Computed values

Compound, Symmetry, System, Theory, Remark, Result
RbSbTeSe, No. 160, -, r2SCAN+rVV10, -, Wulff shape flatness 1
BaLa23V7BO48, No. 6, -, DFT-HSE06, the magnetic order is undecided, maximum on-site magnetic moment 1.44 μ_B; μ_0M_s 0.12 T; energy change from FM to the most stable non-FM ordering 0.0 meV per magnetic atom
Ba6Sr21O26, I4mm, -, DFT-r2SCAN, -, mass per unit volume 5.18 g/cm^3; formation energy with respect to competing phases 45 meV atom⁻¹; E_coh 5.17 eV per atom
LiTa5Os4 intermetallic, No. 12, (101) surface, DFT-r2SCAN, -, surface energy σ 2.75 J/m²
TeSe5(111) slab, No. 5, -, r2SCAN+rVV10, -, surface energy σ 0.26 J/m²
SiC, No. 205, -, DFT-r2SCAN, -, net magnetic moment μ 0.00 μ_B/atom
TaGaAl2 intermetallic, No. 139, (112) surface, DFT-r2SCAN, -, workfunction 4.36 eV
magnesium vanadium oxide MgV2O4, No. 141, (110) surface, DFT-r2SCAN, -, IP 3.53 eV
lithium iron oxide Li2Fe2O3, No. 5, -, r2SCAN+U+rVV10, -, net magnetic moment μ 0.00 μ_B/atom
chromium niobium molybdenum oxide CrNbMo2O10, No. 26, -, r2SCAN+U, -, mass per unit volume 3.47 g/cm^3; formation energy with respect to competing phases 11 meV atom⁻¹
CsHf6Zr3N12, C2/m, -, DFT-r2SCAN, -, mass per unit volume 7.72 g/cm^3; formation energy with respect to competing phases 48 meV atom⁻¹; E_coh 6.88 eV per atom; D(EF) 0.21 per eV per atom
Na3CuNb2Sb2O12, P-1, -, DFT-HSE06, -, calculated band gap 1.83 eV